Calculated properties

At the ωB97M-V/SMD//B3LYP-D4 level, the aqueous cleavage of the Si-N bond of Si(NH2)3-N(SiH3)2 (a cluster model of silicon nitride) by HF with H3PO4 (3 further explicit waters, etchant at 1 mol/L, its parts already together, associative path) (remark: this method missed its lab check) shows an electronic energy of the seventh transition state relative to the separated reactants (Si-O breaks) of -135.6 kJ/mol, an electronic energy of the seventh intermediate relative to the separated reactants (adduct) of -144.9 kJ/mol, an electronic energy of the eighth transition state relative to the separated reactants (Si-F forms) of -128.8 kJ/mol, an electronic energy of the eighth intermediate relative to the separated reactants (adduct) of -226.1 kJ/mol, an electronic energy of the ninth transition state relative to the separated reactants (H transfer) of -170.2 kJ/mol and an electronic energy of the ninth intermediate relative to the separated reactants (adduct) of -183.8 kJ/mol.